Calculations on monoclinic (P21/c) HfO2 with uncompensated vacancies on 3.12% of the O sites (clamped to the polar phase's (111) plane at +2% biaxial strain, in its own lowest orientation, Hf32O62 cell) with DFT-LDA (remark: not checked against measurements) yield a short lattice constant of the pseudocubic cell of 4.872 Å, a length of the middle pseudocubic axis of 5.037 Å and a longest edge of the pseudocubic cell of 5.259 Å.
With r2SCAN+rVV10, we obtain for polar orthorhombic ZrO$_{2}$ (space group 29) with cation-site Gd at 6.25% and compensating O vacancies on 1.56% of the O sublattice (clamped to the polar phase's (111) plane at 0% biaxial strain, in its own lowest orientation, one quasi-random Zr30Gd2O63 cell) (remark: not checked against measurements) a short lattice constant of the pseudocubic cell of 5.096 Å, a length of the middle pseudocubic axis of 5.128 Å and a longest edge of the pseudocubic cell of 5.275 Å.
Calculations on non-polar orthorhombic (Pbcn) HfO2 with Se on 6.25% of the anion sites (stress-free, Hf32O60Se4 cell) with DFT-LDA (remark: not checked against measurements) yield a short lattice constant of the pseudocubic cell of 5.016 Å, a length of the middle pseudocubic axis of 5.178 Å and a longest edge of the pseudocubic cell of 5.624 Å.
With r²SCAN, we obtain for t-HfO$_{2}$ (space group P42/nmc) co-doped with 6.25% Gd and 3.12% Ti on cation sites plus 1.56% compensating V_O per O site (stress-free, one quasi-random Hf29Gd2TiO63 cell) (remark: not checked against measurements) a short lattice constant of the pseudocubic cell of 5.089 Å, a length of the middle pseudocubic axis of 5.093 Å and a longest edge of the pseudocubic cell of 5.187 Å.
Calculations on tetragonal (P42/nmc) Hf$_{0.5}$Zr$_{0.5}$O$_{2}$ doped with 6.25 at.% Si (cation basis) (clamped to the polar phase's (001) plane at +2% biaxial strain, in its own lowest orientation, one quasi-random Hf15Zr15Si2O64 cell) with DFT-LDA (remark: not checked against measurements; the tetragonal cell is distorted, and is tetragonal only on average) yield a short lattice constant of the pseudocubic cell of 4.952 Å, a length of the middle pseudocubic axis of 5.079 Å and a longest edge of the pseudocubic cell of 5.331 Å.
With GGA-PBEsol, we obtain for tetragonal (P42/nmc) Hf$_{0.5}$Zr$_{0.5}$O$_{2}$ with uncompensated O vacancies on 3.12% of the O sites (clamped to the polar phase's (111) plane at -2% biaxial strain, in its own lowest orientation, one quasi-random Hf16Zr16O62 cell) (remark: not checked against measurements; the tetragonal cell is distorted, and is tetragonal only on average; the atoms moved further after the cell was relaxed, which leaves some stress) a short lattice constant of the pseudocubic cell of 5.044 Å, a length of the middle pseudocubic axis of 5.044 Å and a longest edge of the pseudocubic cell of 5.184 Å.
With r²SCAN, we obtain for tetragonal (P42/nmc) ZrO$_{2}$ with uncompensated O vacancies on 3.12% of the O sites (clamped to the polar phase's (001) plane at 0% biaxial strain, in its own lowest orientation, Zr32O62 cell) (remark: not checked against measurements) a short lattice constant of the pseudocubic cell of 5.074 Å, a length of the middle pseudocubic axis of 5.082 Å and a longest edge of the pseudocubic cell of 5.282 Å.
With r2SCAN+rVV10, we obtain for Be-doped tetragonal (P42/nmc) Hf$_{0.5}$Zr$_{0.5}$O$_{2}$ with Be on 3.12% of cation sites and compensating vacancies on 1.56% of O sites (clamped to the polar phase's (111) plane at +2% biaxial strain, in its own lowest orientation, one quasi-random Zr16Hf15BeO63 cell) (remark: not checked against measurements; the tetragonal cell is distorted, and is tetragonal only on average) a short lattice constant of the pseudocubic cell of 5.076 Å, a length of the middle pseudocubic axis of 5.128 Å and a longest edge of the pseudocubic cell of 5.196 Å.
Calculations on HfO$_{2}$:Ti (Pca2₁, Ti on 6.25% of cation sites) (clamped to the polar phase's (111) plane at 0% biaxial strain, in its own lowest orientation, one quasi-random Hf30Ti2O64 cell) with DFT-LDA (remark: not checked against measurements) yield a short lattice constant of the pseudocubic cell of 4.955 Å, a length of the middle pseudocubic axis of 4.979 Å and a longest edge of the pseudocubic cell of 5.172 Å.
With r2SCAN+rVV10, we obtain for polar orthorhombic Hf$_{0.5}$Zr$_{0.5}$O$_{2}$ (space group 29) with cation-site Y at 6.25% and compensating O vacancies on 1.56% of the O sublattice (clamped to the polar phase's (001) plane at +1% biaxial strain, in its own lowest orientation, one quasi-random Hf15Zr15Y2O63 cell) (remark: not checked against measurements) a short lattice constant of the pseudocubic cell of 5.031 Å, a length of the middle pseudocubic axis of 5.105 Å and a longest edge of the pseudocubic cell of 5.315 Å.
Calculations on tetragonal (P42/nmc) ZrO$_{2}$ doped with 6.25 at.% Ge (cation basis) (clamped to the polar phase's (111) plane at +2% biaxial strain, in its own lowest orientation, one quasi-random Zr30Ge2O64 cell) with DFT-LDA (remark: not checked against measurements; the tetragonal cell is distorted, and is tetragonal only on average) yield a short lattice constant of the pseudocubic cell of 5.045 Å, a length of the middle pseudocubic axis of 5.070 Å and a longest edge of the pseudocubic cell of 5.178 Å.
With DFT-LDA, we obtain for monoclinic (P21/c) HfO2 with In on 12.5% of the cation sites and compensating vacancies on 3.12% of the O sites (stress-free, one quasi-random Hf28In4O62 cell) (remark: not checked against measurements) a short lattice constant of the pseudocubic cell of 5.085 Å, a length of the middle pseudocubic axis of 5.127 Å and a longest edge of the pseudocubic cell of 5.247 Å.